Simulation summary

r2SCAN+rVV10 gives C32H32Br2N4Pd (P-1) a ⟨V_Bader⟩(N) of 12.3 Å³, a ⟨V_Bader⟩(H) of 6.6 Å³, a ⟨V_Bader⟩(Pd) of 21.7 Å³, a ⟨V_Bader⟩(C) of 10.2 Å³ and a ⟨V_Bader⟩(Br) of 36.2 Å³. DFT-r2SCAN gives Y3Sc2Al3O12 (Ia-3d) a ⟨V_Bader⟩(Y) of 12.1 Å³, a ⟨V_Bader⟩(Sc) of 8.1 Å³, a ⟨V_Bader⟩(Al) of 3.6 Å³ and a ⟨V_Bader⟩(O) of 14.3 Å³. r2SCAN+rVV10 predicts that BaAg2Pa2S7 (I4/mmm, No. 139) has a ⟨V_Bader⟩(Ag) of 17.5 Å³, a ⟨V_Bader⟩(Ba) of 28.3 Å³, a ⟨V_Bader⟩(Pa) of 18.4 Å³ and a ⟨V_Bader⟩(S) of 26.7 Å³. r2SCAN+rVV10 predicts that C5H5NO3SZn (P21/c, No. 14) has a ⟨V_Bader⟩(N) of 13.2 Å³, a ⟨V_Bader⟩(H) of 5.6 Å³, a ⟨V_Bader⟩(Zn) of 11.2 Å³, a ⟨V_Bader⟩(C) of 10.5 Å³, a ⟨V_Bader⟩(O) of 16.3 Å³ and a ⟨V_Bader⟩(S) of 13.5 Å³.